First-principles data

When NiAs-type CrTe (space group P63/mmc) is calculated with RPBE, the net magnetic moment μ is 1.95 Bohr magnetons per atom. Measurements on it find a saturation moment per atom of 1.2 μB (extrapolated to 0 K).
We ran DFT-r2SCAN on CoCu3 (space group No. 63) and found that its net magnetic moment μ is 0.45 Bohr magnetons per atom.
When a (110) slab of tetrataenite (NiFe) (film thickness 5.2 Å) is calculated with DFT-PBEsol, the net magnetic moment μ is 1.78 Bohr magnetons per atom.
When the (111) surface of L12 MnPt3 (space group Pm-3m) (11.2 Å film) is calculated with PW91, the net magnetic moment μ is 1.13 Bohr magnetons per atom.
We ran DFT-r2SCAN on a sheet of Ta3CrTe7Se and found that its net magnetic moment μ is 0.12 Bohr magnetons per atom.
We ran DFT-PBEsol on a (11-20) slab of CrNi3 (space group No. 187) (film thickness 3.7 Å) and found that its net magnetic moment μ is 0.39 Bohr magnetons per atom.
We ran WC on the (10-10) surface of MnSe (space group P63/mmc) (13.1 Å film) (remark: not the ground state) and found that its net magnetic moment μ is 2.02 Bohr magnetons per atom.
When a (110) slab of B2 iron rhodium (film thickness 8.5 Å) is calculated with DFT-PBE, the net magnetic moment μ is 2.12 Bohr magnetons per atom.